DFT results

[HSE06 on r2SCAN geometries] amorphous InGaZnO_x (In/Ga/Zn molar ratio 2/1/2), In atom (with a share of the trapped electrons; neighbours O at 2.19, 2.29, 2.36 and 2.45 Å; nearest metal Zn at 2.55 Å; 2.69 Å from the defect) at interstitial H (charge -1; as a hydroxyl; nearest metals Zn at 2.5 Å, In at 2.7 Å, Ga at 2.7 Å, Ga at 2.9 Å and Ga at 3.0 Å) (remark: such values missed their lab check, which had only other elements; a learned potential made the glass; it may ionize in a larger cell; metals trap two of the electrons, and in HSE06 such forms are almost never as stable as charge +1; includes a lasting rearrangement of the glass): ¹¹⁵In nuclear quadrupole coupling constant (C_Q) = -309 MHz, EFG tensor asymmetry = 0.36
[HSE06 on r2SCAN+rVV10 geometries] freestanding HfO2 membrane with (111) faces and 4 cation layers, derived from the monoclinic P21/c polymorph, clean surface (remark: not checked against measurements): specific surface energy (mean of both faces) = 1.35 J m⁻², energy above the bulk monoclinic (P21/c) polymorph = 512.2 meV per cation, absolute value of the vacuum-level discontinuity across the film = 0.00 eV
[r2SCAN] Ga2O3 in the amorphous state, Ga atom (bonded to 5 O; 3.76 Å from the defect) at interstitial H (charge -1; as H on metal; nearest metals Ga at 1.6 Å, Ga at 2.5 Å, Ga at 2.6 Å, Ga at 2.8 Å and Ga at 3.7 Å) (remark: such values missed their lab check; a learned potential made the glass; usually not the lowest form at this charge; includes a lasting rearrangement of the glass): ⁷¹Ga NMR quadrupolar coupling parameter C_Q = 8.4 MHz, EFG tensor asymmetry = 0.59
[r2SCAN+rVV10//rev-vdW-DF2] reaction Ni(CH3CH(CH3)NCHCHNC(CH3)CH3)(iPr-dad)* → Ni(iPr-dad)* + CH3CH(CH3)NCHCHNC(CH3)CH3* on Al/Ni-terminated NiAl(110), iPr-dad: 1,4-diisopropyl-1,4-diazabutadiene (remark: the same calculation in rev-vdW-DF2 missed its lab check; the barrier may be far too high, as the path may not begin at the reactant's lowest pose): activation energy (E_a) relative to the adsorbed reactant state = 1.00 eV
[DD-PBE0 on HSE06 geometries] silicon-I, gold-fluorine pair (Au_Si–F_i), charge 0, spin 1, about Cs symmetry, nucleus: Si with 4 Si at 2.35 to 2.37 Å, 3.83 Å from the atom with the most spin, mean of 2 alike (remark: the ground state is unsure): net spin within the atom's Voronoi cell = 0.010 electrons
[PBEsol] polar orthorhombic (Pca21) HfO2 with Sr on 6.25% of the cation sites and compensating vacancies on 3.12% of the O sites, with the dopants filling adjacent cation planes in turn, normal to the polar phase's c axis, stress-free, Hf30Sr2O62 cell, single domain, axis 1 the long one and 3 along the polarization as counted from fluorite (remark: not checked against measurements): elastic constant C44 = 79 GPa, elastic constant C55 = 72 GPa, elastic constant C66 = 105 GPa
[transition-state theory on rev-vdW-DF2//r2SCAN+rVV10] pristine Ru(0001), reaction [C4H7O2]* + HfCl4 → Cl* + [C4H7O2]HfCl3* at a full inhibitor layer of butanoic acid (bound by nPrCOOH → C4H7O2* + ½ H2; 6.3 per nm²), surface cell area 1.57 nm², p = 10 Pa (remark: not checked against measurements; from a constrained structure, not a true saddle; with estimated vibrations): decadic logarithm of the rate coefficient in s⁻¹ for reaction out of the adsorbed state at 250 °C = -28.6
[transition-state theory on HSE06-D3(BJ)//r2SCAN+rVV10] amorphous Si2N2O with 1.7 NH2, 3.4 OH and 3.4 NH per nm², reaction N-H* + GeCl4 → N-GeCl3* + HCl, 1.18 nm² cell, gas at 10 Pa (remark: r2SCAN+rVV10 missed its lab check on sticking probabilities; its edge-sharing tetrahedra may be unusually reactive; one patch of a glass that a learned potential made; the slab has a lower form): log k_b (base 10, backward reaction, s⁻¹) at 250 °C = 6.9, lg of the reactive collision probability at the surface at 250 °C = -4.5
[optB88-vdW//rev-vdW-DF2] surface reaction CHCHCHC_ads → CHCHC_ads + CH_ads at the Co/Si-terminated (100) surface of CoSi (remark: not checked against measurements): reaction energy at infinite separation of the adsorbed species = 0.63 eV
[harmonic transition-state theory on optB88-vdW//rev-vdW-DF2] *CCCCC → *CCC + *C2 on the Al-terminated (110) facet of Al3Ti (remark: the same calculation in rev-vdW-DF2 missed its lab check on barriers): log10(k_1/s⁻¹), forward step, T = 200 °C = 2.9, log10(k_1/s⁻¹), forward step, T = 300 °C = 4.8, log10(k_1/s⁻¹), forward step, T = 400 °C = 6.1, lg(k_rev/s⁻¹) at 300 °C, site-normalised, unit coverages = -2.0
[PBE0-D3(BJ)//ωB97X-D3(BJ)] gas-phase dissociative electron attachment e⁻ + SiCl2(NMe2) → SiCl2⁻ + NMe2 (remark: not checked against measurements): thermochemical reaction threshold ΔE(0 K) = 1.02 eV
[r2SCAN] CuAu-I AlGaAs2, tantalum-for-aluminum substitution (Ta_Al), ordered phase of the alloy: shortest Ta–As bond length, q = +1 = 2.51 Å, tantalum displacement from the lattice site in the +1 charge state = 0.02 Å, shortest Ta–As bond length, q = 0 = 2.53 Å, tantalum displacement from the lattice site in the 0 charge state = 0.02 Å
[HSE06 on r2SCAN geometries] amorphous InGaZnO4, O atom (bonded to 2 In, 1 Ga and 1 Zn; 3.08 Å from the defect) at an O vacancy (charge +2; the missing O was bonded to 1 Ga and 3 Zn; nearest metals Zn at 2.1 Å, Zn at 2.6 Å, Zn at 2.7 Å, Ga at 2.9 Å and In at 3.5 Å) (remark: such values missed their lab check; a learned potential made the glass): C_Q(¹⁷O) = -2.92 MHz
[optB88-vdW//r2SCAN+rVV10] amorphous Si3N4 surface with 4.3 NH2 nm⁻² and 4.3 NH nm⁻², full inhibitor layer of (3-aminopropyl)triethoxysilane (bound by APTES → SiC9H22NO3* + H*, opening a bond of the surface), A = 1.16 nm², θ = 1.7 molecules nm⁻² (remark: r2SCAN+rVV10 missed its lab check on layers' densities and losses; one patch of a glass that a learned potential made; sensitive to the site; the slab has a lower form; this layer may not form): average energy change of the reaction per molecule = -1.88 eV, reaction energy of putting back the most weakly held molecule = -2.22 eV
[r2SCAN+rVV10] MeNH2 adsorbed on bare anatase TiO2(101), non-dissociative adsorption, θ = 0.86 nm⁻²: adsorption energy (negative if bound) = -1.47 eV
[rev-vdW-DF2//r2SCAN+rVV10] bare Cu(111), reaction [C2H4S]H* + RuO4 → [C2H4S]ORuO2(OH)* at a full inhibitor layer of ethanethiol (bound by EtSH → C2H5S* + ½ H2; 6.1 per nm²), 1.48 nm² cell (remark: not checked against measurements; a product has no bond to the surface, and might desorb; other bonds change too): reaction energy from the separated reactants to the adsorbed products = -1.22 eV